With rev-vdW-DF2, we obtain for 2H-TaTe2 an E_form of -0.31 eV/atom.
Calculations on Br4Tl2Zn (P42/mcm) with r2SCAN yield a r2SCAN electronic dielectric constant of 4.34.